DFT results

## K2MnF6 (Fm-3m)
hybrid DFT (HSE06) results
optical permittivity ε_opt: 2.13
refractive index: 1.46
birefringence Δn: 0.000
R (below Eg): 0.035
electronic part of the polarisability (αel): 8.75 Å³ per formula unit

## triclinic SrLaMnSnO₆ (P1, no. 1)
hybrid DFT (HSE06) results
optical permittivity ε_opt: 4.45
refractive index: 2.11
birefringence Δn: 0.082
R (below Eg): 0.127
electronic part of the polarisability (αel): 16.4 Å³ per formula unit

## LiLaP4O12 (C2/c)
hybrid DFT (HSE06) results
optical permittivity ε_opt: 2.53
refractive index: 1.59
birefringence Δn: 0.010
R (below Eg): 0.052
electronic part of the polarisability (αel): 19.0 Å³ per formula unit

## KNaGeO3 (Pna21)
hybrid DFT (HSE06) results
optical permittivity ε_opt: 2.61
refractive index: 1.61
birefringence Δn: 0.012
R (below Eg): 0.055
electronic part of the polarisability (αel): 7.28 Å³ per formula unit

## rhombohedral BiMg₂HfO₆ (R3, no. 146)
hybrid DFT (HSE06) results
optical permittivity ε_opt: 4.89
refractive index: 2.21
birefringence Δn: 0.079
R (below Eg): 0.142
electronic part of the polarisability (αel): 16.1 Å³ per formula unit

## monoclinic CaLaFeTaO₆ (Pc, no. 7)
r2SCAN+U and HSE06 results
optical permittivity ε_opt: 4.33
lattice contribution to the permittivity ε_latt: 20.3
refractive index: 2.08
birefringence Δn: 0.025
R (below Eg): 0.123
electronic part of the polarisability (αel): 15.8 Å³ per formula unit

## orthorhombic CaNiVO(PO₄)₂ (Pnma, no. 62)
hybrid DFT (HSE06) results
optical permittivity ε_opt: 3.20
refractive index: 1.79
birefringence Δn: 0.026
R (below Eg): 0.080
electronic part of the polarisability (αel): 16.7 Å³ per formula unit

## trigonal LaCrTeO₆ (P3̄1c, no. 163)
hybrid DFT (HSE06) results
optical permittivity ε_opt: 3.76
refractive index: 1.94
birefringence Δn: 0.116
R (below Eg): 0.102
electronic part of the polarisability (αel): 13.8 Å³ per formula unit